the reaction NH2* + O* → NH* + OH* on Ru(0001) / r2SCAN+rVV10//rev-vdW-DF2 (remark: not checked against measurements) / energy of reaction with all species adsorbed separately: 0.03 eV
gas-phase reaction Al(CH3CH(CH2)CH3)I2 → Al(CH3)I2 + CH3CHCH2 / r2SCAN-D4//PBE0-D3(BJ) (remark: not checked against measurements) / molar reaction enthalpy at 298 K: 80.8 kJ mol⁻¹
anatase (TiO2), interstitial Mo (Mo_i) / r2SCAN with HSE06 band edges (remark: a lower state may be missing; less sure for a partly filled d or f shell; an unsure finite-size correction; the host's gap is unsure) / (6+/5+) thermodynamic transition level above the valence band edge: 1.95 eV / (6+/5+) thermodynamic transition level below the conduction band edge: 1.68 eV / (5+/4+) thermodynamic transition level above the valence band edge: 2.43 eV / (5+/4+) thermodynamic transition level below the conduction band edge: 1.20 eV / (4+/3+) thermodynamic transition level above the valence band edge: 2.73 eV / (4+/3+) thermodynamic transition level below the conduction band edge: 0.91 eV
SiBrCl(ads) → SiBr(ads) + Cl(ads) on TiSi(210) (Si termination, b < c < a setting) / harmonic transition-state theory on optB88-vdW//rev-vdW-DF2 (remark: the same calculation in rev-vdW-DF2 missed its lab check on barriers) / log10 k_f(200 °C) in s⁻¹: 11.6 / log10 k_f(300 °C) in s⁻¹: 11.8 / log10 k_f(400 °C) in s⁻¹: 11.9 / log10 of the reverse rate constant in s⁻¹ at 300 °C, per site at unit coverages: 11.2
AlHF(a) → AlH(a) + F(a) on the Al-terminated (100) face of RuAl / r2SCAN+rVV10//rev-vdW-DF2 (remark: the same calculation in rev-vdW-DF2 missed its lab check) / activation energy from the adsorbed reactant: 0.77 eV
solid Zn(C11H22N2OPS)2 (C11H22N2OPS has SMILES CC(C)P([S-])(=NC(=O)N1CCCC1)C(C)C), molecular crystal, sp. gr. P-1, Z(primitive) = 2 / r2SCAN+rVV10//rev-vdW-DF2 (remark: the same calculation in rev-vdW-DF2 missed its lab check on differences between like compounds; melting and decomposition are ignored; a very soft mode may overstate the entropy and pressure) / decadic logarithm of the saturation pressure p_sat in Pa at 25 °C: -13.7 / decadic logarithm of the saturation pressure p_sat in Pa at 200 °C: -0.5 / decadic logarithm of the saturation pressure p_sat in Pa at 250 °C: 1.6 / decadic logarithm of the saturation pressure p_sat in Pa at 300 °C: 3.3 / temperature for a sublimation pressure of 1 Torr: 538 K
neutral S atom interacting with a neutral Ca atom in vacuum, lowest state identified, atoms colliding head-on, vs. initial relative kinetic energy / scalar-relativistic r2SCAN (remark: not checked against measurements) / minimum approach distance at an energy of 1000 eV: 0.4492 Å / minimum approach distance at an energy of 3000 eV: 0.2908 Å
Al3Y [P6_3/mmc], jump of one host Al atom into a neighboring Al vacancy, 2.74 Å hop along (-0.43, -0.43, 0) in fractional coordinates / PBEsol + a wind-force scattering model (remark: the same calculation in r2SCAN missed its lab check; its sign is often wrong in transition metals) / electron-wind coefficient K = Z*_wind ρ for current along the jump (negative for a push along the electron flow): -80 uOhm cm
a free-standing (001) film of 6 cation layers cut from monoclinic (P21/c) Hf0.5Zr0.5O2, Hf and Zr in alternate planes, with 1 H2O taken up on each face per 27 Å² cell / r2SCAN+rVV10 (remark: the same calculation in HSE06 missed its lab check; sensitive to the arrangement of H; the k-mesh can miss a band edge) / bulk-referenced IP of the surface with the higher vacuum energy: 7.13 eV / IE from the bulk valence band edge (lower-E_vac face): 7.03 eV
gaseous 4-NCC6H4NH2⁻, doublet, anion of: 4-aminobenzonitrile / ωB97X-D3(BJ) (remark: more diffuse functions might bind the anion more; the ion is at best metastable) / Hirshfeld spin population of the NH2 fragment: 0.05 / lowest Hirshfeld spin population on one C atom that bears no H: 0.05 / highest Hirshfeld spin population on one C atom that bears no H: 0.26 / lowest integrated Hirshfeld spin density on a single CH group: 0 / max. Hirshfeld spin population per CH group: 0.16 / net Hirshfeld spin on the nitrogen centre with no bonded hydrogen neighbours: 0.16
amorphous SiO2 with 4.1 OH per nm², reaction O-H* + Ru(EtCp)2 → O-Ru(EtCp)* + EtCpH (Ru(EtCp)2 = bis(ethylcyclopentadienyl)ruthenium) at a full inhibitor layer of butanoic acid (bound by nPrCOOH + OH* → C4H7O2* + H2O; 3.4 per nm²), 1.45 nm² cell / HSE06-D3(BJ)//r2SCAN+rVV10 (remark: not checked against measurements; one patch of a glass that a learned potential made; the slab has a lower form) / reaction energy to the adsorbed products, relative to the separated reactants: 2.16 eV / reaction energy between isolated reactants and isolated products: 2.35 eV
amorphous InGaZnO4 with a low mass density of 5.53 g cm⁻³, In atom (bonded to 6 O; 3.57 Å from the defect) at an O vacancy holding two H (charge 0; as two H on metals; the missing O was bonded to 3 In and 1 Ga; nearest metals Ga at 1.9 Å, In at 2.3 Å, In at 2.4 Å, In at 2.8 Å and In at 3.6 Å) / HSE06 on r2SCAN geometries (remark: such values missed their lab check, which had only other elements; a learned potential made the glass; includes a lasting rearrangement of the glass) / QCC C_Q for In-115: 104 MHz
PdCd [P4/mmm], J ∥ [1-10] on (111), single crystal, Fuchs-Sondheimer-type diffuse surfaces with p = 0 / r2SCAN + a Boltzmann size-effect model (remark: not checked against measurements; its bulk resistivity comes from a calculation that missed its lab check) / 295 K resistivity of a square nanowire, 5 nm × 5 nm cross-section: 37.0 uOhm cm / 295 K resistivity of a square nanowire, 10 nm × 10 nm cross-section: 20.7 uOhm cm / 295 K resistivity of a square nanowire, 20 nm × 20 nm cross-section: 12.4 uOhm cm
chlorine-transfer step Cp2ScCl* + AlH2* → Cp2Sc* + AlH2Cl* on Al3Sc(111) with Al/Sc termination / harmonic transition-state theory on r2SCAN+rVV10//rev-vdW-DF2 (remark: the same calculation in rev-vdW-DF2 missed its lab check on barriers) / lg(k_f/s⁻¹) at 200 °C, site-normalised, unit coverages: 6.0 / lg(k_f/s⁻¹) at 300 °C, site-normalised, unit coverages: 7.1 / lg(k_f/s⁻¹) at 400 °C, site-normalised, unit coverages: 7.9 / log10 of the reverse rate constant in s⁻¹ at 300 °C, per site at unit coverages: 9.7
gas-phase dissociative ionization e⁻ + InMe2(CH2tBu) → InMe2 + CH2tBu⁺ (rearranged) + 2 e⁻ / ωB97M-V//ωB97X-D3(BJ) (remark: not checked against measurements) / reaction threshold energy from thermochemistry at 0 K: 9.02 eV
reaction AlH(acac)* → AlH* + acac* on Al-terminated θ-CuAl2(001), acac: acetylacetonate / rev-vdW-DF2 (remark: this method puts whole depositions too far uphill; the surface itself rearranges) / energy of reaction with all species adsorbed separately: 0.27 eV
aqueous conversion of [Zr(OH)(H2O)6]³⁺ (pentagonal bipyramidal, singlet) to [Zr(OH)(H2O)7]³⁺ (dodecahedral, singlet), equation balanced using liquid H2O / PBE0-D3(BJ)/SMD//B3LYP-D4 with no outer waters (remark: not checked against measurements) / Gibbs energy change under standard-state conditions at 25 °C: -0.6 kJ mol⁻¹
single helium atom on a pristine suspended single-layer 1H-WSe2 membrane / transition-state theory on HSE06-D3(BJ) on r2SCAN+rVV10 geometries (remark: not checked against measurements; the top may be in a higher spin state; rough, by a factor of ten or more; no tunnelling) / log10 of the permeation rate per pore in s⁻¹ from the gas at 1 bar and 25 °C: -80.2 / log10 of the permeation rate per pore in s⁻¹ from the gas at 1 bar and 400 °C: -31.8
h-BN, interstitial H adjacent to substitutional C on the B site (H_i–C_B), at the measured lattice, charge 0, C3v symmetry, local vibrational mode: the only one, mainly a stretch of C-H / r2SCAN / anharmonic fundamental frequency in the independent-mode approximation: 2988 cm^-1 / anharmonic first-overtone frequency: 5861 cm^-1 / anharmonic fundamental frequency with H replaced by D: 2216 cm^-1 / anharmonicity-corrected H/D isotopic wavenumber ratio: 1.348 / (ν_anh − ν_harm)/ν_harm: -3.8 %
beta-Si3N4, interstitial H adjacent to substitutional Mg on the Si site (H_i–Mg_Si), q = 0, point group Cs / r2SCAN / H-N bond distance at the defect site: 1.030 Å / total spin magnetic moment: 1 μ_B
aqueous conversion of [Zn(C2H3N3)2(H2O)4]²⁺ (octahedral, singlet, ligand bound by 2 ring N, protonated at ring N ×2) to [Zn(C2H3N3)2(H2O)3]²⁺ (trigonal bipyramidal, singlet, ligand bound by 2 ring N, protonated at ring N ×2), balanced by liquid water; ligand, in any protonation state: 1,2,4-triazole / LC-ωPBE-D3(BJ)/SMD//B3LYP-D4 with no outer waters (remark: not checked against measurements) / Gibbs energy change under standard-state conditions at 25 °C: -8.1 kJ mol⁻¹
Si2N2O [Cmc21], Al on Si's site next to interstitial H, charge +1, spin 1/2, about C1 symmetry, nucleus: O with 2 Si at 1.61 to 1.65 Å, 2.68 Å from the atom with the most spin / r2SCAN on HSE06 geometries / ¹⁷O NQCC: -4.87 MHz / Voronoi spin population of the atom: 0.027 electrons
a-In–Ga–Zn–O with cation ratio In:Ga:Zn = 5:1:6, O atom (neighbours Ga at 1.87 Å (which has 3 O), Zn at 2.00 Å (4 O), In at 2.22 Å (6 O); 2.89 Å from the defect) at an O vacancy (charge +1; the missing O was bonded to 1 In, 1 Ga and 1 Zn; nearest metals Ga at 1.8 Å, Zn at 2.1 Å, In at 2.4 Å, Zn at 3.3 Å and Zn at 3.8 Å) / r2SCAN (remark: a learned potential made the glass; it may ionize in a larger cell; this form is never the stable one in HSE06) / local s spin magnetization inside the PAW sphere: 0.007 electrons / p spin population ρ_p inside the atom's PAW sphere: 0.051 electrons
the gas-phase dissociation SiCl2(SH)⁻ → SiCl2 + SH⁻ / ωB97M-V//ωB97X-D3(BJ) (remark: not checked against measurements) / 0 K dissociation energy: 2.38 eV